Computed values

Within r²SCAN, Zn at the Cu(001)/TiN(001) coincidence interface (Γ = 1/0.83 atoms/nm², 13:9 interface supercell, twisted by 33.7°, TiN lattice strained 1.5% and 1.5%) (remark: this method missed its lab check; an idealized interface, with no sites tried inside the TiN) is found to have a Rice-Wang change in cleavage work per impurity atom (negative when embrittling), impurity left on the Cu side of the cleaved interface of -0.29 eV and an areal change in interface separation energy caused by the solute, solute left on the Cu surface of -0.06 J/m^2.

Within r²SCAN with half a core hole, an O atom (of a hydroxyl; neighbours In at 2.21 Å (which has 6 O), In at 2.22 Å (6 O), Ga at 2.23 Å (5 O); H at 0.965 Å; 0.96 Å from the defect) at interstitial H (charge +1; as a hydroxyl; nearest metals Ga at 2.6 Å, In at 2.7 Å, In at 2.7 Å, Ga at 3.0 Å and Zn at 3.4 Å) in amorphous InGaZnO4 (1 eV broadening, energy scale calibrated to ZnO's measured peak) (remark: not checked against measurements; a learned potential made the glass; includes a lasting rearrangement of the glass) is found to have a maximum cross-section σ_max of the 1st of 3 O K-edge absorption peaks of 1.08 Mb, an O K-edge absorption cross section at the 2nd of 3 peaks of 1.21 Mb and a maximum cross-section of the 3rd of 3 peaks in the O K-edge absorption spectrum of 0.73 Mb.

Within LAK on r²SCAN geometries, a Ga atom (bonded to 4 O; 3.29 Å from the defect) at interstitial H (charge -1; as H on metal; nearest metals In at 1.7 Å, Zn at 2.7 Å, Zn at 2.9 Å, Ga at 3.3 Å and Ga at 3.8 Å) in amorphous mixed oxide of indium, gallium and zinc in the atomic proportions 2:3:1 (remark: such values missed their lab check; a learned potential made the glass; usually not the lowest form at this charge; includes a lasting rearrangement of the glass) is found to have a ⁷¹Ga C_Q of 8.6 MHz.

IrSi deposition on the Si-terminated (011) face of IrSi (indexed with b < a < c) by thermal ALD with successive exposures to Ir(C5H7O2)3 and SiH3Cl (doses: 10 Pa for 2 s then 100 Pa for 10 s, with 5 s purges, acac: acetylacetonate) was studied in a mean-field microkinetic model on rev-vdW-DF2 (worse than guessing on published processes) (remark: this model missed its lab check; growth from the precursor alone may be false; the model has no sink for the precursor's carbon, so any that stays limits growth; some by-products' volatility is assumed; no growth of IrSi, with solid SiO2 favoured; that may be false, as this functional puts deposition too far uphill; not yet steady), where its net Si GPC at 100 °C equals 0.00 atoms/nm².

Within r²SCAN on r²SCAN+rVV10 geometries, an isolated slab with 6 metal-atom layers built from bulk ferroelectric Pca21 Hf0.5Zr0.5O2 in the (001) orientation (polar axis c, Hf and Zr in alternate planes, 1×2 cell, with 2 × (OH⁻ added on the positive face and H⁺ added on the negative face), doped with 1 La for Hf and 1 F for O per 53 Å² cell, dopants in the middle layers) (remark: not checked against measurements; includes a lasting rearrangement of the host; includes a rearrangement of a face; sensitive to the arrangement of H; its sign can depend on which middle layer the dopants took) is found to have a vacuum-level offset of the doped film minus that of the undoped film (positively polarized surface relative to negatively polarized surface) of 0.35 eV.

Within r²SCAN, substitutional W on the Al sublattice at the L12 Al3Sc Σ11[1-10](113) STGB (1.11 nm² per solute atom) (remark: not checked against measurements) is found to have a minimum segregation energy over all sites, relative to a substitutional site in bulk Al3Sc (negative if bound) of -0.17 eV.

Tb-doped tetragonal (P42/nmc) HfO2 with Tb on 6.25% of cation sites and compensating vacancies on 1.56% of O sites (stress-free, Hf30Tb2O63 SQS supercell, one configuration) was studied in r²SCAN+rVV10, where its effective coordination number around Tb equals 7.8, its mean bond length of terbium atoms equals 2.332 Å, its effective coordination number around Hf equals 6.7, its mean bond length of hafnium atoms equals 2.141 Å, its effective coordination number around O equals 3.4 and its mean bond length of oxygen atoms equals 2.151 Å.

the reaction SiH3SiH2* → SiH3* + SiH2* on Ni/Si-terminated NiSi(010) (axes b < a < c) was studied in harmonic transition-state theory on optB88-vdW//rev-vdW-DF2 (remark: the same calculation in rev-vdW-DF2 missed its lab check on barriers; further bonds break past the saddle), where its log10 k_fwd (s⁻¹) at 200 °C equals 9.8, its log10 k_fwd (s⁻¹) at 300 °C equals 10.4 and its log10 k_fwd (s⁻¹) at 400 °C equals 10.7.

The reaction O-InMe2* + O3 → O-InMe(CH2-OOOH)* (oxidant's insertion; following O-H* + InMe3 → O-InMe2* + CH4; the grafted In is bonded to one O and one OH of the surface) on hydroxylated cubic bixbyite In2O3(111) with 3.4 bridging OH groups per nm² (slab model with a 1.78 nm² lateral cell) was studied in transition-state theory on rev-vdW-DF2//r²SCAN+rVV10 (remark: not checked against measurements; a higher saddle may lie on the way; a lower path may exist; one determinant describes ozone poorly), where its base-10 logarithm of the rate constant (s⁻¹) at 300 °C, with the adsorbed state as the initial state equals 8.0 and its base-10 logarithm of the rate constant (s⁻¹) at 400 °C, with the adsorbed state as the initial state equals 8.9.

A Sb_{Sn}-Ga_{Sn} pair in tetragonal rutile tin dioxide (global-minimum configuration found for each charge state) was studied in HSE06 (remark: the pair may not be bound; its two charges lie on unlike sites or axes; not checked against measurements), where its double donor level (2+/+) above E_v equals 0.02 eV, its pressure coefficient of ε(+2/+1) − E_V equals -12 meV/GPa and its pressure dependence of the (+2/+1) level depth below E_C, d(E_C − E_T)/dP equals 67 meV/GPa.

A Cl atom (bonded to 3 Pd of the surface) of the adsorbed product of the step WCl5 → WCl4* + Cl* on clean Pd(111) surface (coverage 0.95 × 10¹⁴ cm⁻²) was studied in PBEsol ΔSCF on r²SCAN+rVV10 geometries (remark: not checked against measurements; the product may have lower forms), where its Cl 2p3/2 BE shift (after adding the work function of the surface without adsorbates, reference: Cl attached to H in HCl vapor) equals -3.88 eV.

One impact of a neutral 25 eV Ar atom on fluorinated monoclinic HfO2(-111), with 18.3 F per nm², after adding 6.1 HF per nm² (normally incident, aimed 1.12 Å from H at depth 2.2 Å and 0.58 Å from O at depth 2.9 Å, substrate temperature 0 K, depths relative to the highest substrate atom, negative above it) was studied in r²SCAN molecular dynamics (remark: the total energy wasn't well conserved; one trajectory, not a mean), where its kinetic energy of the target slab 36.7 fs into the simulation equals 0.04 eV, its kinetic energy of the target slab 42.7 fs into the simulation equals 0.57 eV, its kinetic energy of the target slab 48.3 fs into the simulation equals 5.12 eV, its kinetic energy of the target slab 81.4 fs into the simulation equals 10.71 eV, its kinetic energy of the target slab 158.7 fs into the simulation equals 7.18 eV and its kinetic energy of the target slab 224.4 fs into the simulation equals 9.45 eV.